ZrSe2 [P63mc], on the lattice of TiSe2 by LDA (remark: without LO-TO splitting) -> highest-frequency Γ mode without LO–TO splitting 296 cm^-1
Co3NiCu2In2 [Fmmm, #69] by r2SCAN (remark: doubtful: the cell and its end members may not have kept one structure) -> ΔH_mix relative to Ni2CuIn (P4/mmm) and Co2CuIn (P4/mmm) 26.15 meV per atom
Na2PbSnCl6 [R3, #146] by r2SCAN -> lowest zone-centre optic mode frequency (negative when imaginary) 52.41 cm^-1, average ε∞ 3.362, polarization-averaged long-wavelength refractive index 1.833, ne − no -0.005
Zr2CoSi2 [C2/m, #12], -2% uniaxial strain parallel to [100] by rev-vdW-DF2 -> average DOS within approximately ±0.2 eV of the Fermi level 0.702 states/eV per atom
Nb2MoZn [P4/mmm, #123], -1.5% uniaxial strain parallel to [110] by r2SCAN (remark: without LO-TO splitting) -> highest-frequency Γ mode without LO–TO splitting 254 cm^-1
PtPdSe4 [C2/m, #12] by HSE06+D3(BJ) -> average DOS within approximately ±0.2 eV of the Fermi level 0.216 states/eV per atom
MgAg2Al2 [C2/m, #12] by r2SCAN -> minimum first-shell coordination distance d_min of Ag 2.654 Å, maximum distance from Ag to its first-shell neighbors 3.038 Å
InBY4Sb6 [Cm] by MACE-MPA-0 (machine-learned potential) -> ΔEf -0.3 eV atom⁻¹
KRbGeAs2 [Ima2] by PBEsol -> longitudinal sound speed in the polycrystalline material 3.004 km s⁻¹, polycrystalline transverse sound velocity 1.587 km s⁻¹, θD^el 167.0 K
Co2PdNi2 [C2/m, #12] by optB88-vdW -> average DOS within approximately ±0.2 eV of the Fermi level 1.143 states/eV per atom, spin polarization near EF -74.66 %, largest single-site spin moment (m_max) 1.685 μ_B
CdAl4P4Te [R3m, #160], -1% uniaxial strain parallel to [11-20] by revTPSS (remark: doubtful: the gap is so narrow that the bands may be crossed or inverted) -> calculated band-gap energy 0.1 eV
HgMg3Te4 [Amm2, #38], +2% axial strain along [001] at fixed cross-section by LDA -> strain energy 2.036 meV per atom, axial stress under uniaxial loading (tensile positive) 0.968 GPa
Ac2SeSBr2 [P-4m2, #115], +1.5% (001) biaxial strain by r2SCAN -> lowest zone-centre optic mode frequency (negative when imaginary) 50.28 cm^-1, average ε∞ 4.514, polarization-averaged long-wavelength refractive index 2.125, ne − no -0.113
Li6Br2ICl3 [P1, #1] by HSE06 (remark: doubtful: it includes the strain energy of another functional's geometry) -> ΔH_mix relative to Li3BrI2 (Imm2) and Li3BrCl2 (Imm2) 8.371 meV per atom
K2Li4LaAcAs4 [C2/m, #12] by LDA (remark: doubtful: it includes the strain energy of another functional's geometry) -> ΔEf -0.9 eV atom⁻¹
Cu2HfP2 [P-3m1, #164] by TPSS -> average DOS within approximately ±0.2 eV of the Fermi level 0.126 states/eV per atom
V2Te [P4/nmm], on the lattice of Ta2Te by HSE06+D3(BJ) (remark: doubtful: a control may not isolate what it is meant to, or may not be quite as described) -> lowest zone-centre optic mode frequency (negative when imaginary) 12.95 cm^-1
LaPbSbO6 [P312] by LMBJ -> electron band mass 0.93 m_0
NbPdGeSi [Pmn2_1, #31] by r2SCAN -> ΔEf -0.3 eV atom⁻¹
TaVN2 [Cmc2_1, #36] by HSEsol -> volume per atom 9 A^3/atom
Hf6NiAl2 [P-62m] by PBEsol (remark: without LO-TO splitting) -> highest-frequency Γ mode without LO–TO splitting 321 cm^-1
GeSiC2 [P-6m2, #187], +0.5% uniaxial strain parallel to [11-20] by r2SCAN+D3(BJ) -> strain energy 0.483 meV per atom, axial stress under uniaxial loading (tensile positive) 2.178 GPa
V6IrGe [Pm-3] by HSE06 -> Poisson's ratio (Voigt–Reuss–Hill average) 0.301, longitudinal sound speed in the polycrystalline material 6.529 km s⁻¹, polycrystalline transverse sound velocity 3.485 km s⁻¹, θD^el 490.7 K
Pt2CuAl [Cmmm, #65] by PBEsol -> average DOS within approximately ±0.2 eV of the Fermi level 0.295 states/eV per atom, mean carrier speed at the Fermi energy 7.626 10⁵ m/s, VRH shear modulus G 83.68 GPa, E_Hill 222.7 GPa, ħω_p (directional average) 6.001 eV, ⟨ρλ⟩ (orientational average) 10.90 10⁻¹⁶ Ω m²